Ge₄Sn (space group C2/m, monoclinic) by PET-OMat-S (machine-learned potential) -> formation energy from the elements 0.03 eV/atom
Zr₅VC₂N₄ (space group P-6m2, hexagonal) by PET-OMAD-S (machine-learned potential) -> formation energy from the elements -1.35 eV/atom
KNaI₂Cl₄ (space group P-1, triclinic) by r2SCAN+D4 -> formation energy from the elements -1.29 eV/atom
MgCd₂ZnO₄ (space group P3m1, trigonal) by DFT-LDA (remark: doubtful: it includes the strain energy of another functional's geometry) -> formation energy from the elements -1.69 eV/atom
Sn₂Si₃ (space group R3m, rhombohedral) by r2SCAN+SOC -> formation energy from the elements 0.15 eV/atom
Mg₂NiAg (space group Fm-3m, cubic) by HSE (remark: doubtful: it includes the strain energy of another functional's geometry) -> formation energy from the elements -0.15 eV/atom
Ir3Ge (space group I4/mcm) by MS1 -> formation energy from the elements -0.10 eV/atom
Ge3Al5 (space group Cmmm) by HSE (remark: doubtful: it relaxed to a cell whose proportions differ from the given one's by over 8%) -> formation energy from the elements 0.18 eV/atom
In₃Al₂P₄Bi (space group R3m, rhombohedral) by r²SCAN -> formation energy from the elements -0.32 eV/atom
NbPtCu2 (space group P4/mmm) by SevenNet-l3i5 (machine-learned potential) (remark: doubtful: it relaxed to a cell whose proportions differ from the given one's by over 8%) -> formation energy from the elements -0.06 eV/atom
LaPdAg2 (space group R3m) by r²SCAN -> formation energy from the elements -0.39 eV/atom
lithium fluoroborate (LiBF₄) (space group Cmcm, orthorhombic) by HSE -> formation energy from the elements -3.10 eV/atom; vs experiment: LiBF4 (P3121): formation enthalpy -1838.4 kJ/mol (298 K)
Sr₂SbSnAs (space group P2₁/m, monoclinic) by PET-MAD-S 1.6 (machine-learned potential) -> formation energy from the elements -0.95 eV/atom
CdGeSe₂ (space group P4/mmm, tetragonal) by HSE -> formation energy from the elements -0.38 eV/atom
Sc₂AsSe (space group R-3m, rhombohedral) by r²SCAN -> formation energy from the elements -1.78 eV/atom
Mg₂STe (space group P3m1, trigonal) by GGA-PBEsol -> formation energy from the elements -1.06 eV/atom
TaMnIr₂ (space group I-4m2, tetragonal) by r²SCAN (remark: not the ground state) -> formation energy from the elements -0.50 eV/atom
Ba₄Te₃Se (space group Pm-3m, cubic) by r2SCAN+D3(BJ) -> formation energy from the elements -2.17 eV/atom
Li₂GeSSe₂ (space group Cmc2₁, orthorhombic) by optB88-vdW -> formation energy from the elements -0.89 eV/atom
Ba₂CuAgC (space group P4/mmm, tetragonal) by GGA-PBEsol -> formation energy from the elements 0.13 eV/atom
MgCdCu₂O₄ (space group R3m, rhombohedral) by r²SCAN -> formation energy from the elements -1.22 eV/atom
Mn3Ni2 (space group Immm) by PET-OMat-S (machine-learned potential) -> formation energy from the elements 0.05 eV/atom
OsOBr₂ (space group Immm, orthorhombic) by HSE06+D3(BJ) -> formation energy from the elements -0.58 eV/atom
Au3C (space group R-3m) by r²SCAN -> formation energy from the elements 0.84 eV/atom
Y₂InGe (space group Amm2, orthorhombic) by HSE (remark: doubtful: it includes the strain energy of another functional's geometry) -> formation energy from the elements -0.80 eV/atom
InGaAlSb₂As (space group Cc, monoclinic) by r2SCAN+D3(BJ)-ATM -> formation energy from the elements -0.29 eV/atom
YCu2Pb (space group Fm-3m) by GGA-PBEsol -> formation energy from the elements -0.21 eV/atom
Sc₃Os₃Ge₂Si (space group P-62m, hexagonal) by MACE-MPA-0 (machine-learned potential) -> formation energy from the elements -0.76 eV/atom
Fr₅HBr₄ (space group I4/m, tetragonal) by r2SCAN+D4 -> formation energy from the elements -1.70 eV/atom
LaNi₂Ga (space group P6₃/mmc, hexagonal) by r2SCAN+rVV10 -> formation energy from the elements -0.50 eV/atom
Fe₅Pt (space group Cmmm, orthorhombic) by HSE -> formation energy from the elements -0.25 eV/atom
MgHfNi2 (space group Fm-3m) by HSE -> formation energy from the elements -0.32 eV/atom